Simulation summary

| Crystal | Space group | Case | Theory | Remark | Result |
|---|---|---|---|---|---|
| Ti4SnC2P | P-6m2 | (11-20) surface, 4.7 Å film | r²SCAN+D3(BJ)-ATM | - | surface energy 2.53 J/m2 |
| Cd3Hg2Te5 | Cm | neutral Te vacancy (next to 3 Cd and 1 Hg), 30-atom cell | HSE06 hybrid DFT | - | computed widest gap near the Fermi level 1.097 eV; computed gap between filled and empty levels 1.097 eV |
| Fe13Ge3 | Pm-3m | Cu substituting for Ge, 1 in 6 | DFT (PBEsol) | - | density of states within about 0.4 eV of the Fermi level 0.980 states/eV per atom; spin polarisation near the Fermi level -7.67 %; net spin moment of the cell 51.93 μB; largest spin moment on one atom 2.436 μB |
| ScPtGe (scandium platinum germanide) | Pnma | Au atom occupying a Pt lattice site, 1/8 substitution | DFT (PBEsol) | - | substitution energy 1.01 eV |
| NiPdGe2 | Pmn21 | - | HSE06 hybrid DFT | - | computed band gap 0.00 eV |
| Fe6Co2Pt | Immm | - | HSE06 hybrid DFT | - | computed band gap 0.00 eV |
| Ti₄CO₅ | P1̄ | Hf atom occupying a Ti lattice site (next to 1 C and 5 O), 1/12 substitution | r2SCAN meta-GGA | doubtful: two programs disagree under PBEsol | substitution energy -0.39 eV |
| Bi2In2Sb2Te9 | Cm | sheet, 2 layers | r²SCAN+D3(BJ) | - | mean distance to the nearest neighbour 2.986 Å; height between the outermost atoms 17.78 Å; mean spacing of the layers 10.36 Å |
| Cs₆AlSb₃ (cesium aluminum antimonide) | P2₁/m | Sn atom occupying a Sb lattice site (8-fold site), 1/12 substitution | DFT (PBEsol) | - | net spin moment of the cell 1 μB; largest spin moment on one atom 0.202 μB |
| Sc₄WRu₅ intermetallic | P4/mmm | neutral Sc on the W site, 40-atom host supercell, chemical potentials taken from the elemental phases | r²SCAN+SOC | doubtful: it includes the strain energy of another functional's geometry | formation energy -1.85 eV |
| PdCoGe (palladium cobalt germanide) | P6̄2m | Mn atom occupying a Co lattice site, 1/9 substitution | SOGGA | not the ground state | largest spin moment on one atom 3.784 μB |
| FrGaP (francium gallium phosphide) | Immm | - | DFT (PBEsol) | - | density of states within about 0.4 eV of the Fermi level 0.227 states/eV per atom |
| K8Na3Tl13 | R-3m | - | r²SCAN+SOC | - | density of states within about 0.4 eV of the Fermi level 0.335 states/eV per atom |
| Ba₄TeSeH₄ | Cmmm | - | r2SCAN meta-GGA | - | volume 25.7 Å³/atom |
| Co3Pt4Cu | P4/mmm | (110) surface, 3.8 Å film | HSE06 hybrid DFT | doubtful: the cells may be in different spin or electronic states, so their differences needn't come from the stated change | magnetic moment 1.09 μB/atom |
| Y₆GeTe₃Se₂ | C2/m | - | DFT (PBEsol) | - | bulk modulus 72 GPa |